At the r2SCAN+D3(BJ)-ATM level, tetragonal double perovskite Sr₂CdWO₆ (remark: doubtful: it includes the strain energy of another functional's geometry) shows an E_f of -2.65 eV per atom.

According to MACE-MPA-0 (machine-learned potential), Ru2IrNi2Al5 (space group P4mm) has a lowest zone-center optical phonon frequency (negative if imaginary) of 71.61 cm^-1.

According to SCAN, cubic Al1 Au1 Fe1 Mn1 (space group F4̄3m) has a net spin moment of 1.24 μ_B/atom.

According to PBE+D3(BJ), hexagonal Nb1 Se4 Y1 (space group P6̄m2) has a V/N of 23.9 Å3/atom.

According to DFT (PBEsol), rock-salt TiN (space group Fm-3m) has a near-Fermi-level density of states (DOS, window half-width ≈ 0.2 eV) of 0.406 states/eV per atom and a ⟨v_F⟩ of 7.282 10⁵ m/s.

According to DFT (PBEsol), tetragonal Pt2 Si2 Th1 (space group P4/nmm) (-2% equibiaxial strain in (001)) has a lowest zone-center optical phonon frequency (negative if imaginary) of 73.49 cm^-1.

At the DFT (PBE) level, orthorhombic Mo1 O5 W1 (space group Amm2) shows an E_f of -2.02 eV per atom.

According to DFT (PBE), HfZr3O8 (space group Pmm2) (+0.5% biaxial strain in the (010) plane) has a theoretical VBM–CBM gap of 4.15 eV.

According to PET-OMAD-S+D3(BJ) (machine-learned potential), monoclinic Ge4 Hf1 O16 Si2 Sn1 (space group C2/m) (applied [001]–[010] shear of +3%) has an E_strained − E_unstrained of 3.504 meV per atom and a σ_shear of 3.864 GPa.

According to hybrid DFT (HSE06), orthorhombic Pb3 S1 Se2 Sn1 Te1 (space group Pmmm) (remark: doubtful: the step to a band edge, which was taken from another method's bands, may not hold here) has a theoretical VBM–CBM gap of 0.00 eV.

According to DFT (PBEsol), orthorhombic Ni1 W1 (space group Pmm2) has an E_f of 0.08 eV per atom.

At the SevenNet-l3i5+D3(BJ) (machine-learned potential) level, trigonal LaLuO₃ (lanthanum lutetium oxide) (space group P3m1) (+1.6% uniaxial strain parallel to [0001]) shows an E_strained − E_unstrained of 1.257 meV per atom and an axial stress under uniaxial loading (tensile positive) of 1.754 GPa.

According to AM05, trigonal ordered Sn₀.₂₅Si₀.₇₅ (space group P3m1) (in the GeSi₃ lattice) has a near-Fermi-level density of states (DOS, window half-width ≈ 0.2 eV) of 0.114 states/eV per atom.

At the DFT (PBE) level, an isolated sheet of Hf2 Se6 Zr1 (isotropic in-plane strain of -1.5%) shows a conduction band minimum below the vacuum level of 5.08 eV.

At the DFT (PBEsol) level, trigonal Al5 In1 N5 Sb1 (space group P3m1) (+2% equibiaxial strain in (0001)) shows a V/N of 13.8 Å3/atom.

At the PET-OMat-S (machine-learned potential) level, rhombohedral ordered Cd₀.₅Zn₀.₅Se₀.₅Te₀.₅ (space group R3m) shows a V/N of 29.7 Å3/atom.